First-principles data

Calculations on Y₃Au₄Ge₂ (space group C2/m, No. 12) with r²SCAN yield a theoretical band gap E_g of 0.00 eV.
Calculations on Ni₆SnTeSe (space group I4mm, No. 107) with r²SCAN yield a theoretical band gap E_g of 0.00 eV.
Calculations on SrC4O4·3H2O (space group P-1) with HSE06 yield a theoretical band gap E_g of 3.87 eV.
Calculations on La3Ir4Ga7 (space group C2/m) with r²SCAN yield a theoretical band gap E_g of 0.00 eV.
With HSE06, we obtain for Sn₃Te₂Se (space group Immm, No. 71) a theoretical band gap E_g of 0.00 eV.
With HSE06, we obtain for Li4TbDy3Te8 (space group R-3m) (remark: 4f levels left out) a theoretical band gap E_g of 1.52 eV.
Calculations on CaNiIn (space group C2/m, No. 12) with r²SCAN yield a theoretical band gap E_g of 0.00 eV.
With r²SCAN, we obtain for Fr₄NaHg₃F₁₂ (space group Im3̄m, No. 229) a theoretical band gap E_g of 0.00 eV.
With HSE06, we obtain for K2RuF8 (space group C2/m) a theoretical band gap E_g of 3.55 eV.
With HSE06, we obtain for CsTlNiF₆ (space group Imma, No. 74) a theoretical band gap E_g of 3.12 eV.
With r²SCAN, we obtain for Tl₂AuF₈ (space group C2/m, No. 12) a theoretical band gap E_g of 0.14 eV.
Calculations on CdCON2H4Cl2 (space group P-1) with HSE06 yield a theoretical band gap E_g of 5.26 eV.
Calculations on WPt₅ (space group Cmmm, No. 65) with r²SCAN yield a theoretical band gap E_g of 0.00 eV.
Calculations on YScSe₃ (space group R3, No. 146) with HSE06 yield a theoretical band gap E_g of 2.19 eV.
With r²SCAN, we obtain for NaCuMnSe2S (space group Cmcm) a theoretical band gap E_g of 0.00 eV.
With HSE06, we obtain for ZnMnS2 (space group R3m) a theoretical band gap E_g of 3.12 eV.
Calculations on KNiCl₃ (potassium trichloronickelate(II)) (space group P6₃/mmc, No. 194) with HSE06 yield a theoretical band gap E_g of 4.38 eV.
Calculations on KPbBiBr6 (space group P-31c) with HSE06 yield a theoretical band gap E_g of 3.77 eV.
Calculations on EuGaSnH (space group P3m1, No. 156) with r²SCAN yield a theoretical band gap E_g of 0.00 eV.
Calculations on Hf₄GeC₃ (space group P6₃/mmc, No. 194) with HSE06 yield a theoretical band gap E_g of 0.00 eV.
With HSE06, we obtain for GeNb₃Te₆ (space group Pnma, No. 62) a theoretical band gap E_g of 0.00 eV.
Calculations on K₂Be(C₂O₄)₂ (potassium beryllium oxalate) (space group Pnma, No. 62) with HSE06 yield a theoretical band gap E_g of 5.29 eV.
With HSE06, we obtain for Cs2RbHoF6 (space group P21/c) (remark: 4f levels left out) a theoretical band gap E_g of 8.52 eV.
With HSE06, we obtain for K₂P₃ (space group Fddd, No. 70) a theoretical band gap E_g of 1.65 eV.
With HSE06, we obtain for RbNaS (space group P4/nmm, No. 129) a theoretical band gap E_g of 3.47 eV.
Calculations on Sn₂GeTe₃ (space group Pm, No. 6) with HSE06 yield a theoretical band gap E_g of 0.28 eV.
Calculations on CrSnSe₃ (space group R3̄, No. 148) with HSE06 yield a theoretical band gap E_g of 0.90 eV.
Calculations on SrNb₂O₄ (space group Pbcm, No. 57) with GW (G0W0 from r²SCAN) yield a theoretical band gap E_g of 1.86 eV.
With HSE06, we obtain for InCrO3 (space group Pnma) a theoretical band gap E_g of 3.07 eV.
Calculations on BaAgInSe3 (space group P21/m) with r²SCAN+rVV10 yield a theoretical band gap E_g of 0.91 eV.
With r²SCAN, we obtain for Sr₂ThF₈ (space group I4/mmm, No. 139) a theoretical band gap E_g of 7.68 eV.
Calculations on BaYF₅ (space group C2/c, No. 15) with HSE06 yield a theoretical band gap E_g of 8.48 eV.